Q: What does LDA give for a neutral Sn-on-Si antisite defect in SnSiO₄ in Cmmm (biaxial ε∥ = +1.5% on (010) ≡ {110}_tet, 24 atoms/cell, μi from the pure elements) (remark: doubtful: it includes the strain energy of another functional's geometry)?
A: The formation enthalpy is 3.1 eV.

Task: estimate the r²SCAN result for a neutral O vacancy (site 4 of 4) in Ba3HfNb2O9 in P4/mmm (30-atom cell, from the pure elements).
Answer: formation enthalpy 7.1 eV